| compound | symmetry | case | method | remark | surface energy σ [J m⁻²] |
|---|---|---|---|---|---|
| RuCuZn2 | R-3m | (11-20) surface, 13.4 Å film | HSEsol | doubtful: it includes the strain energy of another functional's geometry | 1.79 |
| (010)-oriented monoclinic Pb3CdSSe3 surface | Cm | 6.3 Å film | r2SCAN meta-GGA | - | 0.44 |
| La3Ni2Si3 | Cmcm | (001) surface, 7.6 Å film | N12 | doubtful: it includes the strain energy of another functional's geometry | 1.45 |
| (110)-oriented tetragonal Ca4ZnAl surface | P4/mmm | 5.2 Å film | DFT-LDA | doubtful: it includes the strain energy of another functional's geometry | 0.67 |
| (110)-oriented orthorhombic FeIr2Rh surface | Pmm2 | 8.7 Å film | HSE06 hybrid DFT | not the ground state; doubtful: it includes the strain energy of another functional's geometry | 2.29 |
| PtCu | I41/amd | (001) surface, 15.2 Å film | HSE06 hybrid DFT | doubtful: it includes the strain energy of another functional's geometry | 1.87 |
| (11-20)-oriented trigonal MgLaCuP2 surface | P3m1 | 8.2 Å film | r2SCAN meta-GGA | - | 0.97 |
| PtAu3 | P-6m2 | (11-20) surface, 5.6 Å film | r2SCAN meta-GGA | - | 1.27 |